First-principles data

r2SCAN meta-GGA run on In8PAs3Sb4 (R3m, no. 160), neutral Sb antisite on the As site (Sb_As) (site 2 of 3), 48-atom cell, from the pure elements finished: formation energy = 0.3 eV
r2SCAN meta-GGA run on Y4As3Te (P63/mmc, no. 194), neutral vacant As site (Va_As) (site 1 of 2), 48-atom cell, from the pure elements finished: formation energy = 4.2 eV
rMS-RPBEl run on Hg7Se2Te5 (Cm), neutral Hg vacancy (site 7 of 7), 42-atom cell, from the pure elements (remark: doubtful: it includes the strain energy of another functional's geometry) finished: formation energy = 1.5 eV
HSE06 hybrid DFT run on Cs2PbCl2At2 (I4/mmm, no. 139), neutral vacant Cl site (Va_Cl), 35-atom cell, from the pure elements (remark: doubtful: it includes the strain energy of another functional's geometry) finished: formation energy = 3.3 eV